First-principles data

[LAK on r2SCAN geometries] F-43m phase of BP with Te-for-P substitution at 6.25% of the P positions (doping level 2.7×10²¹ cm⁻³), periodically doped with neutral impurities, r2SCAN cell parameters from before doping, excluding SOC (remark: the same calculation in HSE06 missed its lab check): optical effective mass m*_opt from rigidly filling the undoped host's conduction band with as many electrons = 0.452 m_0, unscreened plasma frequency ħω_p (rigid-band model of the undoped host, same electron density) = 2.86 eV